First-principles data

PBEsol on r2SCAN+rVV10 geometries predicts that a (001)-oriented ferroelectric KNbO3 film (P4mm) sandwiched between short-circuited TiC(001) electrodes (16 cation planes thick, ending in NbO2 below and KO above, rock-salt TiC strained to fit the film, abrupt single-domain model, at the bottom electrode) (remark: the same calculation in r2SCAN+rVV10 missed its lab check; the electrode is strained by up to 8.1%; sensitive to the k-mesh; carriers spilled into the film in r2SCAN+rVV10, so barriers and fields reflect a pinned band edge, not the interface; includes any change in the interface's bonding) has a change in electron barrier height on polarisation reversal (pointing away from the electrode minus towards it) of 0.48 eV.
r2SCAN+rVV10 predicts that an unsupported 7-cation-layer HfO2 (011) slab cleaved from the antipolar Pbca phase (indices in the a, b, c = 10.0, 5.2, 5.0 Å setting, adsorbate-free) (remark: not checked against measurements) has a mean effective coordination number CN_eff for cation plane 1 from the top surface and its counterpart from the bottom surface of 4.7, a mean effective coordination number CN_eff for cation plane 2 from the top surface and its counterpart from the bottom surface of 6.2, a mean effective coordination number CN_eff for cation plane 3 from the top surface and its counterpart from the bottom surface of 6.8 and a mean effective coordination number CN_eff for cation plane 4 from the top surface and its counterpart from the bottom surface of 6.8.
B2GP-PLYP-D3(BJ)//ωB97X-D3(BJ) gives the gas-phase dissociative electron attachment e⁻ + AsCl2(NCO) → AsCl(NCO)⁻ + Cl (remark: not checked against measurements) a thermodynamic threshold (T = 0 K) of 1.33 eV.
ωB97M-V//r2SCAN+rVV10 predicts that HCl on GaN(10-10) where each outermost Ga holds one OH and each outermost N holds one H (coverage 1.01 per nm², reacted: split into Cl (unbound) and H (on O), 1 Cl-H bond opened) (remark: not checked against measurements) has an energy of reactive adsorption from the gas phase, negative for exothermic adsorption of -0.84 eV.
BEEF-vdW on rescaled rev-vdW-DF2 geometries gives the Sc-terminated ScSi(010) surface with one Sc atom at 2.6 Å depth replaced by C (axes c < a < b, C relaxes off the site) (remark: the same calculation in rev-vdW-DF2 missed its lab check on pure metals; run without spin, though it may be magnetic; metastable, as the impurity lies lower away from the site) a C-on-Sc formation energy E_form (chemical potentials: gas-phase CH4 − 2 H2 for C, elemental solid for Sc) of 5.69 eV.
ωB97M-V//PBE0-D3(BJ) predicts that the gas-phase reaction Ru(hfac)2(CO)2 → Ru(hfac)2(CO) + CO (hfac: hexafluoroacetylacetonate) (remark: this method missed its lab check) has a ΔH_298K of reaction of 164.1 kJ mol⁻¹.
r2SCAN+rVV10 predicts that an F atom (bonded to Ti of the surface) of reacted hexafluoroacetylacetone (enol) (split into C5H2F5O2 (on Ti) and F (on Ti)) on clean (100)-oriented TiN surface (coverage = 0.86/nm2) (remark: other products may be lower) has a F–Ti(surf) bond length of 1.82 Å and a z coordinate relative to the highest non-hydrogen atom of the slab without adsorbate of 1.9 Å.
rev-vdW-DF2//r2SCAN+rVV10 gives acetylacetone (enol) adsorbed on bare anatase TiO2(101) (0.86 intact molecules per nm²) an Ead (negative values indicate attraction to the surface) of -1.06 eV.
transition-state theory on optB88-vdW//r2SCAN+rVV10 (no better than guessing on published processes) gives the initial uptake of bis(cyclopentadienyl)dimethylhafnium after the inhibitor butanal (100 Pa; a layer with a one-molecule gap in each cell wherever it stays) on bare W(110) surface relative to amorphous SiO2 with 4.1 OH nm⁻² (precursor supplied at 10 Pa) (remark: r2SCAN+rVV10 missed its lab check on sticking probabilities; first steps on ideal surfaces, not a film's selectivity; one patch of a glass that a learned potential made; the slab has a lower form; this approach missed its lab check on selectivity; uptake on W(110) is rough) an orders of magnitude by which uptake on W(110) is faster than on SiO2 at 150 °C of -1.2 and an orders of magnitude by which uptake on W(110) is faster than on SiO2 at 250 °C of -2.8.
HSE06 on r2SCAN+rVV10 geometries predicts that wurtzite-structure Al0.75Sc0.25N with 8.33% of its cation sites occupied by Lu (no applied stress, one quasirandom Al32Sc12Lu4N48 supercell, lowest-energy route found for polarity inversion of 48 f.u., path unconstrained) has a computed band gap (at the transition state) of 3.94 eV.
scalar-relativistic LDA predicts that an isolated N⁰–Au⁰ atom pair (lowest electronic state obtained, classical binary collision, repulsive part of the potential only, energy in the centre-of-mass frame) (remark: not checked against measurements) has a transport cross-section σtr at E = 100 eV of 2.80 Å², a transport cross-section σtr at E = 300 eV of 1.73 Å², a transport cross-section σtr at E = 1000 eV of 0.907 Å² and a transport cross-section σtr at E = 3000 eV of 0.433 Å².
LAK on r2SCAN geometries predicts that an O atom (bonded to 3 Ga and 1 Zn; 3.47 Å from the defect) at an O vacancy (charge +2; the missing O was bonded to 1 In and 2 Ga; nearest metals In at 2.1 Å, Ga at 2.3 Å, Ga at 2.5 Å, Ga at 2.6 Å and Ga at 3.5 Å) in a-In–Ga–Zn–O with cation ratio In:Ga:Zn = 2:3:1 (remark: such values missed their lab check; a learned potential made the glass; the sign means little, as η is near 1) has a ¹⁷O C_Q of 2.16 MHz.